Simulation summary

We ran HSE03 on a sheet of BiSb7Te12 (space group R3m) (1 layer thick) and found that its CBM depth below vacuum is 4.10 eV. When the TiGeSi(001) surface (space group C2/c) (film thickness 6.5 Å) is calculated with DFT (LDA), the surface energy γ is 2.07 J/m2. We ran DFT-PBE on a neutral aluminum monovacancy (site 1 of 2) in InGaAl2O6 (space group R3) (40-site supercell) and found that its average outward displacement of the defect's nearest neighbors is 0.219 Å and its largest host-atom relaxation distance is 0.282 Å. We ran DFT (LDA) on the (111) surface of L12 Fe3Ga (space group Pm-3m) (6.3 Å film) and found that its magnetic moment per atom is 1.41 μ_B/atom. We ran PET-OMAD-S (machine-learned potential) on CuZnSe2 (space group R3m) and found that its volume is 21.0 Å³/atom. We ran PW91 on FeAg (space group P4/mmm) and found that its magnetic moment per atom is 1.41 μ_B/atom. We ran DFT-PBE on the (111) surface of RuAg2 (space group Fm-3m) (3.6 Å film) and found that its DOS at E_F is 0.601 states/eV per atom, its electron spin polarization in an energy window around E_F is -71.91 % and its max. atomic spin moment m_s is 1.794 Bohr magnetons. We ran AM05 on a neutral potassium self-interstitial in K3BaSe2Cl (space group P4/mmm) (28-atom host supercell, chemical potentials taken from the elemental phases) (remark: doubtful: it includes the strain energy of another functional's geometry) and found that its formation energy is 1.23 eV. We ran PET-MAD-S 1.6 (machine-learned potential) on the (010) surface of HfZrTiN3 (space group Imm2) (4.4 Å film) and found that its surface energy γ is 1.50 J/m2. We ran r²SCAN+rVV10 on a neutral carbon self-interstitial in C (carbon) (space group Fmmm) (24-site supercell) (remark: doubtful) and found that its total spin moment m_s of the cell is 1.984 Bohr magnetons. When a neutral gallium monovacancy in GaP (gallium(III) phosphide) (space group R-3m) (gallium-rich, 28 atoms/cell) is calculated with SevenNet-l3i5 (machine-learned potential), the formation energy is 1.72 eV. When the Ni5Li4Ga(110) surface (space group P4/m) (film thickness 8.8 Å) is calculated with DFT-PBE, the average nearest-neighbor distance is 2.444 Å, the film thickness (nucleus to nucleus) is 8.585 Å and the minimum distance between any two atoms is 2.377 Å. When a sheet of MnFeP2Te6 (space group R3) (2-layer) is calculated with r²SCAN+rVV10 (remark: doubtful), the E_vac − E_F is 4.71 eV. When LuCrO3 (space group Pnma) is calculated with DFT-PBEsol (remark: not the ground state), the max. atomic spin moment m_s is 2.312 Bohr magnetons. Measurements on LuCrO3 (Pnma) find an ordered moment of 2.51 μB (for Cr, 4.2 K). We ran PBE+D3(BJ) on InOCl (indium oxychloride) (space group Pmmn) and found that its theoretical smallest valence-to-conduction band gap at the same k-point is 2.656 eV. We ran DFT (LDA) on the Ru2FePb(110) surface (space group Fm-3m) (film thickness 11.0 Å) (remark: doubtful: it includes the strain energy of another functional's geometry) and found that its surface energy γ is 1.73 J/m2.